non-crystalline Ge-Te-Si (36 at.% Te and 22 at.% Si, balance Ge) by r2SCAN+rVV10 (remark: a learned potential made the glass; this method failed its lab check; its conductivities tend to be low) => κAF at 100 K 0.160 W/m·K, κAF at 150 K 0.172 W/m·K, κAF at 200 K 0.177 W/m·K, κAF at 250 K 0.179 W/m·K, κAF at 400 K 0.182 W/m·K, κAF at 500 K 0.183 W/m·K
non-crystalline lanthanum hafnium silicon oxide (La0.46Hf0.36Si0.18O1.77) by r2SCAN+rVV10 (remark: a learned potential made the glass; this method failed its lab check; its conductivities tend to be low) => κAF at 600 K 0.788 W/m·K